We ran TASK on ordered Ba0.5Sr0.5Au2(11-20) (space group P6/mmm) (4.8 Å film) and found that its computed lowest direct bandgap is 0.147 eV.

We ran r²SCAN on a sheet of Sn2O3 (space group R-3) (2 layers) and found that its computed lowest direct bandgap is 3.207 eV.

We ran HSE on In2RbCsO2(010) (space group Cm) (7.1 Å film) (remark: doubtful: the cells may differ in a second way, such as a distortion that only some of them made, so their differences needn't come from the stated change) and found that its computed lowest direct bandgap is 1.599 eV.

We ran HISS on the (100) surface of Ag2GeSSe2 (space group Cmc21) (12.1 Å film) and found that its computed lowest direct bandgap is 2.112 eV.

When a freestanding sheet of CoTeI (space group C2/m) (2 layers) is calculated with HSEsol, the computed lowest direct bandgap is 1.510 eV.

When Sr2ZnPBi(010) (space group P2_1/m) (4.5 Å film) is calculated with HISS+SOC, the computed lowest direct bandgap is 1.574 eV.

We ran HSE on ordered Sc0.5In0.5N (space group P3m1) and found that its computed lowest direct bandgap is 2.182 eV.

We ran HISS+SOC on a sheet of Ga4TeS3 (space group Cm) (1 layer) and found that its computed lowest direct bandgap is 2.570 eV.

We ran GGA-PBEsol on the (11-20) surface of SrMgIrO6 (space group P312) (10.4 Å film) (remark: doubtful: the gap is so narrow that the bands may be crossed or inverted) and found that its computed lowest direct bandgap is 0.058 eV.

We ran HISS on GaIn2PSb2(100) (space group I-4m2) (4.4 Å film) and found that its computed lowest direct bandgap is 1.545 eV.

We ran WC on HgRbBr3(110) (space group C2/m) (8.3 Å film) and found that its computed lowest direct bandgap is 2.559 eV.

We ran HSEsol on Bi2SSe2 (space group Pnma) and found that its computed lowest direct bandgap is 1.585 eV.